Calculations on BaMo3O10 (P21/c) with r2SCAN yield an electrons per atom (filled shells, Ba 5p) of 5.9, a band centre from the valence band top (filled shells, Ba 5p) of -10.09 eV, an electrons per atom (filled shells, Mo 4d) of 3.3, a band centre from the valence band top (filled shells, Mo 4d) of -3.84 eV, an electrons per atom (filled shells, O 2p) of 4.8 and a band centre from the valence band top (filled shells, O 2p) of -2.13 eV.
With r2SCAN, we obtain for Zr2Pd3Pt3 (Pmmm) a states at the Fermi level per eV per atom of its element (Zr 4d) of 0.30, a states at the Fermi level per eV per atom of its element (Pd 4d) of 0.045 and a states at the Fermi level per eV per atom of its element (Pt 5d) of 0.028.
With r2SCAN+rVV10, we obtain for TlAg2ReBr8 (P2/m) a hole density of states mass of 1.4 m_e, an effective density of valence states at 300 K of 4.3e+19 per cm³ and a distance to the next valence band of its spin of 0.27 eV.
With r2SCAN+rVV10, we obtain for K2NaAcCl6 (P21/c) a volume of 30.0 Å³/atom.
Calculations on Cs2Cu2SeS (Amm2) with r2SCAN+rVV10 yield a distance to the next valence band of 0.24 eV.
With r2SCAN+rVV10, we obtain for TlPmGeS4 (P21/m) an energy of formation of -1.19 eV/atom.
Calculations on MgCd3S4 (P-43m) with r2SCAN+rVV10 yield a distance to the next valence band of 0.00 eV.
Calculations on YPt6Cu (P4/mmm) with r2SCAN yield a shear modulus of 67.9 GPa, a Young's modulus of 184 GPa, a Poisson ratio of 0.35, a density of 17.3 g/cm³, a hydrostatic bulk modulus of 209 GPa and a universal anisotropy index of 0.47.
Calculations on Y8As3Se5 (R-3m) with r2SCAN yield an absorption of a small sphere in water (400 to 700 nm) of 13 μm²/μm³ and an absorption of a small sphere in water (700 to 1350 nm) of 30 μm²/μm³.
With r2SCAN, we obtain for K2LiPO4 (C2/m) a distance to the next valence band of 0.06 eV.
With r2SCAN, we obtain for Ca5Rh2Bi (I4/mcm) a mean Bader charge (Ca) of 1.27 e, a mean Bader charge (Rh) of -2.08 e and a mean Bader charge (Bi) of -2.18 e.
Calculations on Chevrel-phase LaMo6S8 with r2SCAN yield a band centre from the Fermi level (filled shells, S 3p) of -3.88 eV.
With r2SCAN+rVV10, we obtain for CuMoTeO6 (P-421m) an electron mass (in the ab plane) of 3.1 m_e and an electron mass (along c) of 15 m_e.
With r2SCAN, we obtain for Mg3Cr2Al18 (Fd-3m) a states at the Fermi level of 0.31 per eV per atom.
With r2SCAN+rVV10, we obtain for Ta2NbTe6 (C2/m) a permittivity at 633 nm (ε1) of 7.7 and a permittivity at 633 nm (ε2) of 12.
Calculations on GaBi (P21/m) with r2SCAN+rVV10 yield a permittivity at 633 nm (ε1) of -34 and a permittivity at 633 nm (ε2) of 28.
Calculations on Zr2Ag2Zn15 (R-3m) with r2SCAN yield a permittivity at 633 nm (ε1) of 1.1 and a permittivity at 633 nm (ε2) of 18.
Calculations on BaAg8S5 (P21/m) with r2SCAN yield an energy of formation of -0.47 eV/atom.
Calculations on ZnTa2O6 (Imm2) with r2SCAN yield a hole mass (along a) of 1.3 m_e, a hole mass (along c) of 3.2 m_e and a hole mass (along b) of 4.1 m_e.
Calculations on ScZr3P4 (P2/c) with r2SCAN (remark: metallic, and in good metals electrons carry most of the heat) yield a bulk over shear modulus of 1.63, a longitudinal sound speed of 6.95 km/s, a transverse sound speed of 4.04 km/s, a mean sound speed of 4.48 km/s, a Debye temperature of 504 K and a minimum lattice thermal conductivity of 1.2 W/(m K).
Calculations on Rb2Cr2UTe6 (C2/m) with r2SCAN+rVV10 yield an energy of formation of -0.85 eV/atom.
With r2SCAN, we obtain for PrIr2B2 (Fddd) an energy of formation of -0.82 eV/atom.
Calculations on Rb2Au(HF2)F4 (I4/mmm) with HSE06 yield a calculated band gap of 4.06 eV.
Calculations on LaRu6Ge3Si (P-6m2) with r2SCAN yield an energy of formation of -0.42 eV/atom.